We ran DFT-PBEsol on a neutral Mn-on-Zr antisite (Mn_Zr) (site 1 of 2) in MnS6TiZr2 (space group R3) (vs. pure elements, 30 atoms/cell) and found that its defect formation energy is 2.95 eV.
We ran hybrid DFT (HSE06) on the (110) surface of TaNb3Ru4 (space group P4/mmm) (4.3 Å film) (remark: doubtful: it includes the strain energy of another functional's geometry) and found that its surface energy is 2.52 J/m².
When AgAu5Ti4 (space group Cmmm) is calculated with MACE-MPA-0 (machine-learned potential), the atomic volume is 17.3 A^3/atom.
We ran DFT (r2SCAN) on Mo2NiAl9 (space group P1) and found that its lattice constant a is 4.868 Å, its lattice parameter b is 4.868 Å and its unit cell dimension c is 9.057 Å.
When a neutral O vacancy (site 1 of 2) in SrCo4O8 (space group R-3m) (26-atom cell) is calculated with DFT (r2SCAN), the mean radial displacement of the defect's first coordination shell (positive outward) is 0.026 Å and the maximum change in position of a host atom is 0.067 Å.
We ran rMS-RPBEl on the NbO-type NW(110) surface (t_film = 9.6 Å) and found that its density of electronic states g(E) within roughly 0.2 eV on either side of the Fermi level is 0.412 states/eV per atom.
When the (0001) surface of MnFe4 (space group R-3m) (4.0 Å film) is calculated with MEAM (force field), the surface energy is 2.45 J/m².
We ran hybrid DFT (HSE06) on a neutral P vacancy (site 3 of 5) in InAl5P5Sb (space group Cm) (36-atom cell) (remark: doubtful: the k-mesh, or the interpolation on it, may be too coarse) and found that its total spin moment per cell is 0.500 μB and its largest single-site spin moment (m_max) is 0.037 μB.
When CdPbSe4Sn2 (space group C2/m) is calculated with DFT (LDA) (remark: doubtful: the gap is so narrow that the bands may be inverted), the CBM effective mass is 0.17 m_0.
When NbZn6Zr (space group P4/mmm) is calculated with vdW-DF-cx, the density of electronic states g(E) within roughly 0.4 eV on either side of the Fermi level is 0.540 states/eV per atom.
We ran DFT (r2SCAN) on Si incorporated on the Ga sublattice (Si_Ga) in As3Ga3Sc10 (space group P-62m) (1 in every 6 substituted) and found that its ΔE_sub is -0.51 eV.
We ran TASK on Ba2O6YZr (space group C2/m) and found that its density of electronic states g(E) within roughly 0.4 eV on either side of the Fermi level is 0.940 states/eV per atom.